Simulation summary

Calculations on IrRuZrMg (F-43m) with r2SCAN meta-GGA yield a reflectance (450 nm) of 46 %, a reflectance (550 nm) of 38 %, a reflectance (633 nm) of 58 % and a reflectance (650 nm) of 60 %.
With r2SCAN meta-GGA, we obtain for Mg₅Sc₃ (Im-3m) a reflectance (450 nm) of 51 %, a reflectance (550 nm) of 53 %, a reflectance (633 nm) of 62 % and a reflectance (650 nm) of 62 %.
With r2SCAN meta-GGA, we obtain for Sn₂PdMg₂ (C2/m) a reflectance (450 nm) of 57 %, a reflectance (550 nm) of 56 %, a reflectance (633 nm) of 57 % and a reflectance (650 nm) of 57 %.
With r2SCAN meta-GGA, we obtain for Ni₃BaGe₂ (P6₃/mmc) a reflectance (450 nm) of 39 %, a reflectance (550 nm) of 44 %, a reflectance (633 nm) of 50 % and a reflectance (650 nm) of 51 %.